| Formula | Symmetry | Theory | Result | experiment |
|---|---|---|---|---|
| YSi | Pnma, #62 | DFT-r2SCAN | crystallographic density D_x 4.47 g cm⁻³; energy relative to competing phases -78 meV atom⁻¹; cohesive energy (E_coh) 5.30 eV per atom; electronic density of states at the Fermi level N(E_F) 0.45 per eV per atom | YSi (Cmcm): density 4.515 g/cm³ (X-ray) |
| fluorite-type SrCl₂ | - | DFT-r2SCAN | crystallographic density D_x 3.08 g cm⁻³; cohesive energy (E_coh) 4.32 eV per atom | density 3.052 g/cm³ (fluorite, 300 K, X-ray density), cohesive energy 302.7 kcal/mol (298 K) |